- monoclinic Cu2SiS3 (space group Cc): r2SCAN formation enthalpy -0.55 eV per atom